Simulation summary

| compound | symmetry | case | method | remark | result | experiment |
|---|---|---|---|---|---|---|
| YP | Cmcm | - | HSE06 | - | computed Eg 0.00 eV | YP (Fm-3m): band gap = 1.0 eV |
| CeLu2In3 | P4/mmm | - | PET-OMat-S (machine-learned potential) | - | isotropic shear modulus μ (Hill approximation) 21.51 GPa; VRH-averaged elastic modulus E 56.65 GPa; elastic stiffness coefficient c11 65.52 GPa; elastic stiffness coefficient c12 34.37 GPa; elastic stiffness coefficient c13 54.13 GPa; elastic stiffness coefficient c33 72.24 GPa | - |
| monoclinic SiO2 | C2/m, No. 12 | - | TM | doubtful: it includes the strain energy of another functional's geometry | heat of formation -2.78 eV/atom | SiO2 (α-tridymite): formation enthalpy = -909.06 kJ/mol (298 K) |
| rhombohedral Ca2MgRhO6 | R-3, No. 148 | - | PBEsol | - | N(E) within ~0.2 eV of EF 0.496 states/eV per atom; spin polarization near EF 3.24 %; largest atomic spin magnetic moment 1.062 μ_B | - |
| monoclinic Si3Ge4 | C2/m, No. 12 | P = 2 GPa | GFN1-xTB (tight binding) | - | mean atomic volume 22.8 A^3/atom | - |
| hexagonal LaRuZn | P-62m, No. 189 | - | optB86b-vdW | - | N(E) within ~0.2 eV of EF 0.599 states/eV per atom | - |
| VMo3S7Se | Cm | - | HSE06+D3(BJ) | doubtful: it includes the strain energy of another functional's geometry | heat of formation -1.00 eV/atom | - |
| trigonal PbHg2SSe2 | P3m1, No. 156 | - | HSE06 | doubtful: it includes the strain energy of another functional's geometry | heat of formation -0.24 eV/atom | - |